DFT results

[AM05] CdHg2SeTe2 (Imm2): calculated occupied-unoccupied gap = 0.000 eV
[r²SCAN] AlLiSe2 (Pna21, No. 33), (010) surface plane, 12.4 Å film: ionization potential (IP) = 6.4 eV
[PBEsol] W3B2 (P4/mbm, No. 127): lowest zone-centre optic mode frequency (negative when imaginary) = 106.1 cm⁻¹
[r²SCAN] VNaCs2F6 (R-3m, No. 166), neutral F vacancy (Vac_F) (site 1 of 2), 40-atom cell, from the pure elements (remark: doubtful: the run may have ended in a false, metastable or unconverged electronic or spin state): formation enthalpy = 4.7 eV
[r2SCAN+D3(BJ)] Re2ZnO8 (P-3m1, No. 164), freestanding sheet, 1 layer: mean NN distance = 1.760 Å, thickness d from the bottommost to the topmost atom = 6.952 Å, cell length a = 5.743 Å
[HSE06] Pd5V3 (Cmmm, No. 65), Nb dopant on a vanadium site (Nb_V) (next to 8 Pd and 4 V), 1 in 12 (remark: doubtful: it includes the strain energy of another functional's geometry): substitution energy E_sub = -0.1 eV
[HSE06] GaZnMn4C2 (P-6m2, No. 187), (11-20) surface plane, 4.3 Å film (remark: doubtful: it includes the strain energy of another functional's geometry): specific surface energy = 1.8 J m⁻²
[PBEsol] matlockite-type BaFCl (P4/nmm), (100) surface, 4.4 Å film: calculated minimum direct band gap = 5.709 eV
[SevenNet-l3i5+D3(BJ) (machine-learned potential)] Y2CI2 (P-3m1, No. 164), freestanding sheet, 2 layers: energy of cleavage = 0.3 J m⁻²
[r2SCAN+SOC] Al3Pd2Nb (P4/mmm, No. 123), (101) surface plane, 5.6 Å film (remark: doubtful): average DOS within approximately ±0.2 eV of the Fermi level = 0.550 states/eV per atom
[r²SCAN] InAu2Pd (I-4m2, No. 119), Mg dopant on an In site (Mg_In), 1 in 8: cell length a = 4.131 Å, c lattice constant = 8.131 Å, mean dopant-site bond length (CN = 12) = 2.881 Å, relative change in volume per atom = -0.684 %
[PBEsol] In4Pd2Sc3 (P-6, No. 174), neutral Sc-on-In antisite (Sc_In) (9-fold site), 27-atom cell, from the pure elements: formation enthalpy = 1.5 eV